First-principles data

According to DFT (PBEsol), the band of the bend of OH bonded to Si (the higher in wavenumber of 2 such; one mode per cell) at the reacting site after the step O-H* + Hf(MeCp)2Me(OMe) → O-Hf(MeCp)Me(OMe)* + MeCpH on α-cristobalite SiO2(101) with a single-silanol density of 4.9 nm⁻² (1.6 nm² cell) (remark: not checked against measurements; the product may have lower forms; rough, from few k-points) has an infrared intensity (per cell, summed over both in-plane directions) of 5.3 km/mol.